Simulation summary

r2SCAN meta-GGA predicts that Sc(Ca) (site 3 of 3) in CaGeO3 wollastonite (1 in 6) has a substitution energy of 1.2 eV.